DFT results

Within HSE06, In replacing Hf in monoclinic HfO2 (total magnetic moment 1 μB for q = 0 and 0 μB for q = -1) (remark: the same atoms are lower as another defect) is found to have a ΔQ (0/-1) of 3.14 amu^½ Å and a maximum atomic displacement between charge states 0 and -1 of 0.23 angstrom.

Within r2SCAN+rVV10//rev-vdW-DF2, the reaction SiHCH3* → SiCH3* + H* on Ru/Si-terminated CsCl-type RuSi(110) (remark: not checked against measurements) is found to have a ΔE of reaction with adsorbates at infinite separation of 0.08 eV.

H atom transfer from adsorbed NH2 to the Si-terminated NbSi2(10-12) surface, leaving NH* was studied in RPBE//rev-vdW-DF2 (remark: not checked against measurements; the surface itself rearranges), where its ΔE of reaction with adsorbates at infinite separation equals -0.03 eV.

the aqueous cleavage of the Si-C bond of Si(OH)3-CH2SiH3 (a cluster model of SiC or SiCO) by HF (no further explicit waters, etchant at 1 mol/L, associative path) was studied in ωB97M-V/SMD//B3LYP-D4 (remark: this method missed its lab check), where its ΔG‡ at 25 °C (maximum rise in G from the reactants or any prior minimum) equals 156.1 kJ/mol, its log10 of the per-bond transition state theory rate in s⁻¹ at 25 °C in 1 M etchant equals -14.5 and its log10 of the bimolecular Eyring rate constant per bond (L mol⁻¹ s⁻¹, 25 °C, dilute limit) equals -14.5.

interstitial B in the subsurface of Al/Sc-terminated Al3Sc(111) (1.1 B/nm², most stable site at a depth of 2.15–4.3 Å) was studied in r2SCAN+rVV10 on rescaled rev-vdW-DF2 geometries (remark: the same calculation in rev-vdW-DF2 missed its lab check on pure metals; a host atom moved far off its site), where its incorporation energy of B with μ_B = E(BH3) − 3/2 E(H2) (gas-phase molecules, negative when exothermic) equals 0.09 eV and its energy with respect to surface-adsorbed B equals 0.53 eV.

Within ωB97M-V/SMD//B3LYP-D4 with no outer waters, [Au(C2H3N3)(OH)(H2O)2]2+ in water (square planar, singlet, ligand bound by 1 ring N, protonated at ring N; ligand, in any protonation state: 1,2,4-triazole) is found to have an IAO partial charge of Au of 1.50 e, an intrinsic atomic orbital charge on the 1,2,4-triazole ligand of 0.46 e, a hydroxide ligand IAO charge of -0.41 e, a mean q_IAO per H₂O ligand of 0.23 e and a most positive H atomic charge (IAO) of 0.470 e.

Within PBEsol ΔSCF on r2SCAN+rVV10 geometries, a C atom (bonded to 2 O and C) of intact adsorbed EtCOOH on clean Cu(111) (areal coverage of 1.14 per square nanometer) (remark: not checked against measurements) is found to have a C 1s binding energy shift relative to C bonded to 2 O and C in gas-phase propionic acid, after adding the work function of the adsorbate-free surface of -2.28 eV.

The reaction Hf(OiPr)4 → Hf(OiPr)3* + OiPr* (Hf(OiPr)4 = tetraisopropoxohafnium) on amorphous MoO3 with 4.1 OH per nm² (a model of molybdenum's native oxide) (1.46 nm² cell) was studied in r2SCAN+rVV10 (remark: this method missed its lab check on barriers; from a constrained structure, not a true saddle; includes a rearrangement of the surface; one patch of a glass that a learned potential made), where its activation energy from the adsorbed state equals 0.33 eV.

Within r2SCAN+rVV10, trimethylindium adsorbed on amorphous Al2O3 with 7.2 OH per nm² (1.11 nm² cell) (remark: includes a surface proton's move; one patch of a glass that a learned potential made; the slab has a lower form) is found to have a change in the cell's dipole moment on adsorption (positive if its positive end points outward) of -0.25 e Å, a ΔE_ZPE of adsorption of 0.08 eV and an entropy change on adsorption (harmonic approximation, 250 °C, 1 bar) of -191 J/(mol K).

The Cu interstitial in cubic Y2O3 [Ia-3, no. 206] was studied in r2SCAN (remark: the spin is unsure; a lower state may be missing), where its no. of unpaired e⁻ (charge +3) equals 2, its no. of unpaired e⁻ (charge +2) equals 1, its no. of unpaired e⁻ (charge +1) equals 0.0, its Cu local moment for q = +3 (PAW sphere) equals 0.74 μB and its Cu local moment for q = +2 (PAW sphere) equals 0.53 μB.

HF2⁻-induced splitting of Ti(OH)2F-OTi(OH)3 (TiO2 model cluster) at its Ti–O bond under aqueous conditions (with 3 extra explicit water molecules and 1 M etchant, route where the new group first attaches to the metal) was studied in PBE0-D3(BJ)/SMD//B3LYP-D4 (remark: this method missed its lab check; includes the metal's uptake of water; the metal may hold too few waters; forms with a further bridge, which can be much lower, were left out), where its ΔG of the product complex vs. separated reactants (25 °C) equals -40.5 kJ/mol.

the gas-phase reaction YI3 + H2O → YI2(OH) + HI was studied in transition-state theory on r2SCAN-D4//PBE0-D3(BJ) (remark: not checked against measurements; the saddle lies below the separated products; the reactants first form a complex; the barrier from the reactants' complex may be much higher), where its log10 of the rate per molecule in s⁻¹ at a co-reactant partial pressure of 100 Pa and 200 °C equals 4.6, its log10 of the rate per molecule in s⁻¹ at a co-reactant partial pressure of 100 Pa and 300 °C equals 5.1 and its log10 of the rate per molecule in s⁻¹ at a co-reactant partial pressure of 100 Pa and 400 °C equals 5.5.

Within transition-state theory on rev-vdW-DF2//r2SCAN+rVV10, the reaction Mo(MeCp)(CO)2(NO) → Mo(MeCp)(CO)(NO)* + CO* (Mo(MeCp)(CO)2(NO) = dicarbonyl(methylcyclopentadienyl)(nitrosyl)molybdenum) on clean Pt(111) (in-plane cell area 1.07 nm², pressure of the gas 10 Pa) (remark: this method missed its lab check on sticking probabilities; a lower path may exist; its electronic state is in doubt; with estimated vibrations) is found to have an activation energy of the reaction from the adsorbed state, from the local Arrhenius slope at 250 °C of 0.23 eV, a common logarithm of the forward reaction rate coefficient (per second, from the adsorbed state) at 250 °C of 10.7, a log10(k_rev/s⁻¹) at 250 °C of 1.6 and a log10 of the reaction probability per impingement at T = 250 °C of 0.0.

Within PBEsol, polar o-HfO2 co-doped on the cation sublattice with Sc (6.25%) and W (3.12%) (at zero stress, single quasirandom Hf29Sc2WO64 supercell without domain walls, tensor axes: 1 long axis, 3 along P (P = 0 in fluorite)) (remark: not checked against measurements) is found to have an elastic tensor component C44 of 89 GPa, an elastic tensor component C55 of 88 GPa and an elastic tensor component C66 of 128 GPa.

A Zn atom (bonded to 4 O; 2.36 Å from the defect) at an O vacancy (charge 0; the missing O was bonded to 1 In, 1 Ga and 2 Zn; nearest metals Ga at 1.6 Å, In at 1.7 Å, Zn at 2.4 Å, Zn at 2.5 Å and Zn at 3.5 Å) in In-Ga-Zn oxide (amorphous, 4:1:1 metal atomic ratio) was studied in LAK on r2SCAN geometries (remark: such values missed their lab check; a learned potential made the glass; the sign means little, as η is near 1), where its nuclear quadrupole coupling constant C_Q of ⁶⁷Zn equals 26.7 MHz.

Within B3LYP-D4/C-PCM, the second intermediate in the aqueous cleavage of the Si-O bond of Si(OH)3-OSiH3 (a cluster model of SiO2) by H3PO4 with H3O⁺ (3 further explicit waters, etchant at 1 mol/L, its parts already together, associative path; at this point: adduct) is found to have a Si-O bond distance (bond to the leaving group) of 1.841 angstrom.

Within r2SCAN, wurtzite AlN with Gd on 8.33% of the cation sites ((0001) film at +2% biaxial strain, one quasi-random Al44Gd4N48 cell) (remark: not checked against measurements) is found to have an ε11^S (static, ⊥ c) of 8.98 and a clamped static relative permittivity along the c axis of 10.83.

Within a mean-field microkinetic model on optB88-vdW//rev-vdW-DF2 (worse than guessing on published processes), thermal ALD of WSi2 on Si-terminated tetragonal WSi2(112) from WCl6, then SiH3N(CH3)2 (doses: 10 Pa for 2 s then 100 Pa for 10 s, with 5 s purges) (remark: this model missed its lab check; some by-products' volatility is assumed; saturation is unsure, as dense layers rebuild the surface; a dose's limit may be the assumed depth at some temperatures) is found to have a T_low of the atomic layer deposition window, scanned from 50 to 400 °C of 275 °C and a maximum ALD window temperature in a 50–400 °C scan of 350 °C.

An O atom (bonded to 4 In; 3.12 Å from the defect) at an O vacancy holding two H (charge 0; as two H on metals; the missing O was bonded to 4 In; nearest metals In at 2.1 Å, In at 2.4 Å, In at 2.7 Å, In at 2.8 Å and In at 3.5 Å) in amorphous In2O3 was studied in LAK on r2SCAN geometries (remark: such values missed their lab check; a learned potential made the glass; includes a lasting rearrangement of the glass), where its ¹⁷O quadrupolar coupling constant C_Q equals 1.92 MHz.

Within HSE06 on r2SCAN geometries, an O atom (bonded to 4 In; 2.14 Å from the defect) at an O vacancy (charge +2; the missing O was bonded to 3 In; nearest metals In at 2.0 Å, In at 2.3 Å, In at 2.7 Å, In at 3.2 Å and In at 3.3 Å) in amorphous indium zinc oxide with an atomic In:Zn ratio of 5:1 (remark: such values missed their lab check; a learned potential made the glass) is found to have a ¹⁷O quadrupolar coupling constant C_Q of -3.67 MHz.

A Ti–vacancy defect pair (Ti_W–Vac_W) in W (lowest-energy state along the hop path) was studied in RPBE (remark: a rival form or path lies close; the same calculation in PBEsol missed its lab check), where its lowest principal elastic dipole moment (positive sign: defect expands the lattice) equals -10.4 eV, its second-largest principal component of the elastic dipole tensor (positive if the defect expands the lattice) equals -10.3 eV and its maximum eigenvalue of the elastic dipole tensor Pij (positive = expansive) equals -10.1 eV.

Within r2SCAN-D4//ωB97X-D3(BJ), gaseous RhF2Cl⁺ (quartet, cation of: chlorodifluororhodium) (remark: the doublet is spin-contaminated, so the true gap may differ much) is found to have an electronic energy difference E(doublet) − E(quartet) of 0.49 eV.

An O atom (bonded to 1 In and 2 Ga; 3.39 Å from the defect) at an O vacancy holding two H (charge +2; as one H on metal and a hydroxyl; the missing O was bonded to 3 In and 1 Zn; nearest metals Zn at 1.7 Å, In at 2.2 Å, In at 2.3 Å, In at 2.5 Å and Zn at 3.0 Å) in amorphous form of InGaZnO4 was studied in HSE06 on r2SCAN geometries (remark: such values missed their lab check; a learned potential made the glass), where its ¹⁷O quadrupolar coupling constant C_Q equals 4.76 MHz.

Within HSE06 on r2SCAN geometries, a Zn atom (bonded to 4 O; 3.42 Å from the defect) at an O vacancy (charge +2; the missing O was bonded to 2 In and 1 Ga; nearest metals In at 2.2 Å, In at 2.5 Å, Ga at 3.0 Å, Ga at 3.1 Å and In at 3.3 Å) in In-Ga-Zn oxide (amorphous, 3:1:2 metal atomic ratio) (remark: such values missed their lab check; a learned potential made the glass; includes a lasting rearrangement of the glass) is found to have a nuclear quadrupole coupling constant C_Q of ⁶⁷Zn of 27.1 MHz.